Within r²SCAN+rVV10, Hf0.5Zr0.5O2 in the polar orthorhombic Pca2_1 structure with La replacing 3.12% and Gd replacing 3.12% of the cations, charge-balanced by vacancies on 1.56% of the O sites (σ = 0, Hf15Zr15LaGdO63 SQS (one configuration), homogeneous P reversal through Pbcm, O anions traversing the metal planes) (remark: this method missed its lab check; real films switch at far lower fields) is found to have an intrinsic coercive field for forward switching, from the steepest slope of the energy path of 16.1 MV/cm and a backward intrinsic coercive field (maximum-slope estimate from the switching path) of 16.6 MV/cm.

Within rev-vdW-DF2, SiH3CH3 adsorbed on the CH3-precovered Si-terminated NbSi2(10-12) surface (7.8 CH3/nm²) (1.53 nm² surface supercell) (remark: the surface itself rearranges; may include a further rebuilding of the surface) is found to have an intra-adsorbate C–H bond length of 1.10 Å, an intra-adsorbate C–Si bond length of 1.88 Å and a largest Si-H bond length inside the adsorbate of 1.50 Å.

Interstitial nickel (Ni_i) in c-In2O3 (charge state +4, free-carrier scattering neglected) was studied in HSE06 (partly with r²SCAN force constants) + T-matrix and Boltzmann transport (remark: the same calculation in r2SCAN missed its lab check on dopants that give free carriers; the defect's scattering is probably a little low; rough, as it's largely extrapolated to long waves), where its phononic thermal conductivity at 300 K with 1 × 10²¹ defects per cubic centimetre equals 3.57 W/mK.

Within binary-encounter-Bethe (BEB) theory on Hartree-Fock orbitals with an ωB97M-V threshold, gaseous Cu(nacnac)(NCMe) (name: (acetonitrile)(N,N'-dimethyl-2,4-pentanediiminato)copper) (remark: not checked against measurements) is found to have a total electron-impact ionization cross section at 8 eV of 0.485 Å², a total electron-impact ionization cross section at 10 eV of 1.18 Å², a total electron-impact ionization cross section at 12 eV of 2.02 Å², a total electron-impact ionization cross section at 15 eV of 3.91 Å², a total electron-impact ionization cross section at 20 eV of 9.03 Å² and a total electron-impact ionization cross section at 30 eV of 17.6 Å².